The reaction AlCl3(g) → AlCl2* + Cl* (dissociative adsorption) at two bonded surface atoms (bare Ge and bare Ge) on otherwise hydrogen-terminated Ge(110) surface (1.36 nm² supercell) was studied in transition-state theory on RPBE//r²SCAN+rVV10 (remark: r2SCAN+rVV10 missed its lab check on barriers), where its log10 of the rate constant of crossing the barrier in s⁻¹ (from the adsorbed state, 300 °C) equals 10.6, its log10 of the rate constant of crossing the barrier in s⁻¹ (from the adsorbed state, 400 °C) equals 11.0 and its log10 of the rate constant of crossing the barrier in s⁻¹ (from the adsorbed state, 500 °C) equals 11.2.
Within r2SCAN, yttrium-substituted HfO₂ in the ferroelectric o-phase (Pca21) with a cation doping level of 6.25%, a compensating vacancy concentration of 1.56% of O sites and sequential dopant filling of adjacent (001) cation layers (Hf₃₀Y₂O₆₃ cell at zero stress, coherent polarization reversal along the Pbcm pathway, O ions moving across the cation planes) (remark: the same calculation in r2SCAN+rVV10 missed its lab check; real films switch at far lower fields) is found to have an intrinsic coercive field from the path's steepest slope (forward) of 17.5 MV/cm and an intrinsic coercive field from the path's steepest slope (backward) of 17.5 MV/cm.